First-principles data

RPBE//r²SCAN+rVV10 gives the reaction PH3(g) → PH2* + H* (dissociative adsorption) at the two atoms of one dimer (bare Si and bare Si) on Si(001)-(2×1) with all other surface sites capped by H (slab model with a 2.36 nm² lateral cell) (remark: not checked against measurements) an adsorption energy before reaction, E(adsorbed) − E(separated) of -0.58 eV and an E(product) − E(separated reactants) of -1.91 eV.